DFT results

When LaIn3 (Pm-3m) is calculated with CHGNet 0.3.0 (machine-learned potential), the arithmetic mean of the Voigt and Reuss shear moduli is 3.28 GPa, the E_Hill is 9.61 GPa, the elastic stiffness constant C11 is 48.44 GPa, the elastic stiffness constant C12 is 43.65 GPa, the elastic stiffness constant C44 is 4.05 GPa and the isotropic Poisson ratio (VRH) is 0.465.
We ran SevenNet-0 (machine-learned potential) on Al4AsSb3 (R3m) and found that its arithmetic mean of the Voigt and Reuss shear moduli is 19.85 GPa, its E_Hill is 52.88 GPa, its elastic stiffness constant C11 is 79.79 GPa, its elastic stiffness constant C12 is 38.15 GPa, its elastic stiffness constant C13 is 36.89 GPa and its elastic stiffness constant C33 is 88.71 GPa.
When zinc selenide (ZnSe) is calculated with Stillinger-Weber (force field), the arithmetic mean of the Voigt and Reuss shear moduli is 26.92 GPa, the E_Hill is 70.61 GPa, the elastic stiffness constant C11 is 92.64 GPa, the elastic stiffness constant C12 is 47.45 GPa, the elastic stiffness constant C44 is 30.25 GPa and the isotropic Poisson ratio (VRH) is 0.312. As measured, it has a shear modulus of 29.1 GPa, a Young's modulus of 70 GPa (CVD material), a C11 of 85.7 GPa (cubic), a C12 of 50.2 GPa (cubic, single crystal, 298 K), a C44 of 44.1 GPa (298 K) and a Poisson's ratio of 0.28 (polycrystal, CVD).
We ran DFT (PBE) on cubic silver oxide and found that its arithmetic mean of the Voigt and Reuss shear moduli is 1.69 GPa, its E_Hill is 5.04 GPa, its elastic stiffness constant C11 is 73.53 GPa, its elastic stiffness constant C12 is 68.82 GPa, its elastic stiffness constant C44 is 1.36 GPa and its isotropic Poisson ratio (VRH) is 0.488.
We ran PET-MAD-S 1.6 (machine-learned potential) on BaPbF2Cl2 (R-3m) and found that its arithmetic mean of the Voigt and Reuss shear moduli is 8.34 GPa, its E_Hill is 23.24 GPa, its elastic stiffness constant C11 is 52.31 GPa, its elastic stiffness constant C12 is 37.56 GPa, its elastic stiffness constant C13 is 29.43 GPa and its elastic stiffness constant C33 is 39.15 GPa.
We ran DFT (PBEsol) on scandium arsenate (ScAsO4) (I-4) and found that its arithmetic mean of the Voigt and Reuss shear moduli is 7.71 GPa, its E_Hill is 18.48 GPa, its elastic stiffness constant C11 is 26.97 GPa, its elastic stiffness constant C12 is -6.11 GPa and its elastic stiffness constant C13 is 6.69 GPa.
When CoFeTiO5 (Cm) is calculated with PET-OMat-S (machine-learned potential), the arithmetic mean of the Voigt and Reuss shear moduli is 72.71 GPa, the E_Hill is 190.1 GPa, the isotropic Poisson ratio (VRH) is 0.307, the longitudinal wave speed cL in a polycrystal is 7.581 km s⁻¹, the polycrystalline shear wave velocity is 4.000 km s⁻¹ and the Debye characteristic temperature from elastic data is 597.2 K.
We ran PET-OMat-S (machine-learned potential) on InAlPSb (P3m1) and found that its arithmetic mean of the Voigt and Reuss shear moduli is 20.95 GPa, its E_Hill is 54.93 GPa, its elastic stiffness constant C11 is 70.62 GPa, its elastic stiffness constant C12 is 31.68 GPa, its elastic stiffness constant C13 is 33.95 GPa and its elastic stiffness constant C33 is 102.1 GPa.
We ran DFT-LDA on In2AsSb (P-4m2) (remark: doubtful) and found that its arithmetic mean of the Voigt and Reuss shear moduli is 23.27 GPa, its E_Hill is 60.77 GPa, its elastic stiffness constant C11 is 87.31 GPa, its elastic stiffness constant C12 is 28.11 GPa, its elastic stiffness constant C13 is 41.24 GPa and its elastic stiffness constant C33 is 74.11 GPa.
We ran PET-MAD-S 1.6 (machine-learned potential) on MgHg4S5 (I-4) and found that its arithmetic mean of the Voigt and Reuss shear moduli is 13.32 GPa, its E_Hill is 36.95 GPa, its elastic stiffness constant C11 is 68.49 GPa, its elastic stiffness constant C12 is 45.09 GPa, its elastic stiffness constant C13 is 50.09 GPa and its elastic stiffness constant C33 is 63.84 GPa.
We ran PET-OMAD-S (machine-learned potential) on In4PAs2Sb (Cm) and found that its arithmetic mean of the Voigt and Reuss shear moduli is 23.51 GPa, its E_Hill is 61.24 GPa, its isotropic Poisson ratio (VRH) is 0.302, its empirical Vickers hardness estimate is 3.551 GPa, its longitudinal wave speed cL in a polycrystal is 3.899 km s⁻¹ and its polycrystalline shear wave velocity is 2.076 km s⁻¹.
We ran DFT (PBEsol) on CdZnIn4O8 (F-43m) and found that its arithmetic mean of the Voigt and Reuss shear moduli is 50.52 GPa, its E_Hill is 135.7 GPa, its elastic stiffness constant C11 is 193.8 GPa, its elastic stiffness constant C12 is 119.9 GPa and its elastic stiffness constant C44 is 62.29 GPa.
We ran rigid-ion Morse (force field) on α-PbO2-type SnO2 (Pbcn) and found that its arithmetic mean of the Voigt and Reuss shear moduli is 110.4 GPa, its E_Hill is 281.5 GPa, its isotropic Poisson ratio (VRH) is 0.275, its longitudinal wave speed cL in a polycrystal is 7.107 km s⁻¹, its polycrystalline shear wave velocity is 3.960 km s⁻¹ and its Debye characteristic temperature from elastic data is 575.9 K. In the lab, SnO2 (P42/mnm) shows a Young's modulus of 236 GPa (298 K), a Poisson's ratio of 0.29 (298 K) and a Debye temperature of 570 K. In the lab, SnO2 (cassiterite (rutile structure), P42/mnm) shows a shear modulus of 101.8 GPa (298 K, isotropic average). In the lab, SnO2 (rutile, P42/mnm) shows a longitudinal speed of sound of 7.02 km/s and a transverse speed of sound of 3.818 km/s (298 K, Hill average from single-crystal constants, ultrasonic pulse).
When CoAg (P-6m2) is calculated with PET-OMat-S (machine-learned potential), the arithmetic mean of the Voigt and Reuss shear moduli is 43.22 GPa, the E_Hill is 116.2 GPa, the elastic stiffness constant C11 is 205.9 GPa, the elastic stiffness constant C12 is 119.3 GPa, the elastic stiffness constant C13 is 69.22 GPa and the elastic stiffness constant C33 is 203.1 GPa.
When In4Sb3P (P-43m) is calculated with r2SCAN meta-GGA, the arithmetic mean of the Voigt and Reuss shear moduli is 24.08 GPa, the E_Hill is 61.88 GPa, the elastic stiffness constant C11 is 69.85 GPa, the elastic stiffness constant C12 is 36.99 GPa, the elastic stiffness constant C44 is 31.12 GPa and the isotropic Poisson ratio (VRH) is 0.285.
When MgZnO2 (P3m1) is calculated with SevenNet-l3i5 (machine-learned potential), the arithmetic mean of the Voigt and Reuss shear moduli is 42.77 GPa, the E_Hill is 114.7 GPa, the relative energy vs. the Cm polymorph is -0.92 meV per atom, the isotropic Poisson ratio (VRH) is 0.341, the longitudinal wave speed cL in a polycrystal is 6.574 km s⁻¹ and the polycrystalline shear wave velocity is 3.231 km s⁻¹.
We ran PET-OMAD-S (machine-learned potential) on HfSi2C3 (Cmc21) and found that its arithmetic mean of the Voigt and Reuss shear moduli is 88.95 GPa, its E_Hill is 231.2 GPa, its isotropic Poisson ratio (VRH) is 0.300, its longitudinal wave speed cL in a polycrystal is 6.994 km s⁻¹, its polycrystalline shear wave velocity is 3.741 km s⁻¹ and its Debye characteristic temperature from elastic data is 546.6 K.
When CoNiCu (I4mm) is calculated with MACE-MPA-0 (machine-learned potential), the arithmetic mean of the Voigt and Reuss shear moduli is 78.42 GPa, the E_Hill is 204.2 GPa, the elastic stiffness constant C11 is 301.0 GPa, the elastic stiffness constant C12 is 76.22 GPa, the elastic stiffness constant C13 is 135.8 GPa and the elastic stiffness constant C33 is 246.2 GPa.
We ran PET-MAD-S 1.6 (machine-learned potential) on Sn3SSe2 (Immm) and found that its arithmetic mean of the Voigt and Reuss shear moduli is 15.89 GPa, its E_Hill is 43.20 GPa, its isotropic Poisson ratio (VRH) is 0.359, its longitudinal wave speed cL in a polycrystal is 3.566 km s⁻¹, its polycrystalline shear wave velocity is 1.670 km s⁻¹ and its Debye characteristic temperature from elastic data is 187.7 K.
When cubic GeTiO3 is calculated with DFT (PBEsol), the arithmetic mean of the Voigt and Reuss shear moduli is 88.73 GPa, the E_Hill is 231.4 GPa, the elastic stiffness constant C11 is 344.1 GPa, the elastic stiffness constant C12 is 123.2 GPa and the elastic stiffness constant C44 is 76.59 GPa.
When Ta2Ru2RhCo3 (C2/m) is calculated with MACE-MPA-0 (machine-learned potential), the arithmetic mean of the Voigt and Reuss shear moduli is 111.0 GPa and the E_Hill is 290.5 GPa.
We ran PET-OMAD-S (machine-learned potential) on GaYN2 (Cm) and found that its arithmetic mean of the Voigt and Reuss shear moduli is 45.41 GPa, its E_Hill is 122.5 GPa, its isotropic Poisson ratio (VRH) is 0.349, its longitudinal wave speed cL in a polycrystal is 5.968 km s⁻¹, its polycrystalline shear wave velocity is 2.875 km s⁻¹ and its Debye characteristic temperature from elastic data is 398.3 K.
We ran PET-MAD-S 1.6 (machine-learned potential) on Sn2Pb5Si (P3m1) and found that its arithmetic mean of the Voigt and Reuss shear moduli is 13.81 GPa, its E_Hill is 36.77 GPa, its elastic stiffness constant C11 is 55.60 GPa, its elastic stiffness constant C12 is 28.51 GPa, its elastic stiffness constant C13 is 23.49 GPa and its elastic stiffness constant C33 is 65.15 GPa.
We ran PET-OMat-S (machine-learned potential) on GeVCSn (P-4m2) and found that its arithmetic mean of the Voigt and Reuss shear moduli is 17.57 GPa, its E_Hill is 48.93 GPa, its elastic stiffness constant C11 is 102.9 GPa, its elastic stiffness constant C12 is 43.20 GPa, its elastic stiffness constant C13 is 81.67 GPa and its elastic stiffness constant C33 is 115.0 GPa.